Simulation summary

GdMn2B6 (Immm) by DFT-r2SCAN -> calculated density 6.66 g/cc, energy of cohesion 5.85 eV per atom, total density of states (TDOS) at EF 0.21 per eV per atom
Cs3AcF6 (#146) by DFT-r2SCAN -> calculated E_gap 6.28 eV
K2CoPdF6 (#87) by DFT-HSE06 -> largest atom-resolved magnetic moment 2.63 μB, magnetization 0.00 T
NaLu5Ti2O12 (#2) by r²SCANh -> decomposition energy (negative if stable) 50 meV atom⁻¹
Na5La6O6Br13 (Cmm2) by DFT-HSE06 -> calculated E_gap 1.25 eV
Ac2CuTcO6 (P-1) by DFT-r2SCAN -> largest atom-resolved magnetic moment 1.57 μB, magnetization 0.00 T, energy gain of the FM state over the most stable alternative spin configuration -44.3 meV per magnetic atom
MgTe (Pnnm) by r²SCAN+rVV10 -> net magnetic moment μ 0.00 Bohr magnetons per atom
Sr(OH)2·H2O (Cm) by r²SCAN+rVV10 -> heat of formation -1.65 eV per atom [experiment: Sr(OH)2(H2O) (Pmc21): formation enthalpy = -302.3 kcal/mol (298 K)]
AgFe3CrSe5 (#8) by DFT-r2SCAN -> calculated density 5.45 g/cc, energy of cohesion 3.68 eV per atom, total density of states (TDOS) at EF 0.224 per eV per atom
SrCaO2 (#166) by r²SCAN+rVV10 -> cell volume per atom 15.3 Å³ per atom
U3Pt3Sn4 (#220) by DFT-PBE -> calculated E_gap 0.00 eV
Pd3S4Br2 (#12) by DFT-HSE06 -> calculated minimum direct band gap 1.54 eV
NbFe4Al5 (#129) by DFT-r2SCAN -> heat of formation -0.24 eV per atom
BaP2N4 (#46) by DFT-PBE -> K0 121 GPa
Rb3V3O8 (#164) by DFT-HSE06 -> calculated E_gap 2.79 eV
CsTl2TaO4 (Imm2) by DFT-HSE06 -> cell volume per atom 24.8 Å³ per atom
perovskite CaCrO3 by DFT-HSE06 -> calculated E_gap 2.17 eV
La2CeO4Te (#123) by DFT-PBE -> net magnetic moment μ 0.00 Bohr magnetons per atom
BaPuO3 (#62) by DFT-r2SCAN (remark: the magnetic order is undecided) -> largest atom-resolved magnetic moment 3.56 μB, magnetization 0.55 T, energy gain of the FM state over the most stable alternative spin configuration 0.0 meV per magnetic atom
LaCuAu2Si (#107) by DFT-r2SCAN -> net magnetic moment μ 0.00 Bohr magnetons per atom
Ba2RhN2 (#139) by DFT-r2SCAN -> calculated density 6.01 g/cc, energy of cohesion 4.35 eV per atom, total density of states (TDOS) at EF 0.68 per eV per atom
Sr2CrRuO6 (#123) by DFT-r2SCAN -> cell volume per atom 11.7 Å³ per atom
HfIr (#198) by DFT-r2SCAN -> net magnetic moment μ 0.00 Bohr magnetons per atom
Mg4Ni3O5(OH)2F2 (P3m1) by r²SCAN+U -> calculated minimum direct band gap 1.18 eV